Calculated properties

1. Cd2AsCl (I-42d): HISS (remark: doubtful) hole conductivity effective mass (directional harmonic mean) 2.283 m₀
2. ordered Cs₀.₅K₀.₅S (Imm2): PBEsol (remark: doubtful: two programs disagree under PBEsol) hole conductivity effective mass (directional harmonic mean) 3.184 m₀
3. ScGaAlN₃ (I4mm): PBEsol hole conductivity effective mass (directional harmonic mean) 0.311 m₀, G_VRH 155.7 GPa, E_Hill 378.9 GPa, C11 446.4 GPa, C12 51.36 GPa
4. Cs₃KAuI₂Cl (Pm): AK13 (remark: doubtful) hole conductivity effective mass (directional harmonic mean) 3.097 m₀